Calculated properties

| Compound | Space group | System | Theory | Surface formation energy [J m⁻²] |
|---|---|---|---|---|
| K2Er2B2SeO10 | P21/c | (100) surface | r2SCAN meta-GGA | 0.72 |
| ScHf₄N₅(101̄7) surface | R3̄m, No. 166 | - | r2SCAN meta-GGA | 1.81 |
| TiSnS₂(0001) surface | R3̄m, No. 166 | - | r2SCAN meta-GGA | 0.30 |
| BaPbCl₂F₂(001) surface | P4/nmm, No. 129 | - | r2SCAN+rVV10 | 0.31 |
| Ca₂ZrTiGe₂O₁₀(102̄) surface | P1̄, No. 2 | - | r2SCAN meta-GGA | 1.00 |
| Bi2Ge2Se5 | P-3m1 | (0001) surface | r2SCAN+D4 | 0.13 |
| Y₄PtAl(100) surface | F4̄3m, No. 216 | - | r2SCAN meta-GGA | 1.25 |
| CaSi₆N₈(110) surface | Imm2, No. 44 | - | r2SCAN meta-GGA | 1.79 |
| LiSc₃O₄(310) surface | Pm3̄m, No. 221 | - | r2SCAN meta-GGA | 1.50 |
| ScHf2Sn | Cmcm | (110) surface | r2SCAN meta-GGA | 1.49 |
| Rb₂Te₃O₇(11̄0) surface | P1̄, No. 2 | - | r2SCAN meta-GGA | 0.21 |
| barite-type BaSeO₄(110) surface | - | - | r2SCAN+rVV10 | 0.62 |